| Formula | Space group | Theory | Volume [Å³/atom] |
|---|---|---|---|
| La3LuS4 | Pm-3m | r2SCAN+rVV10 | 23.8 |
| InAlPSb | P3m1 | DFT (PBEsol) | 27.2 |
| C2Hf2NTa | P-3m1 | r2SCAN meta-GGA | 11.7 |
| zincblende AlP | - | DFT-LDA | 20.0 |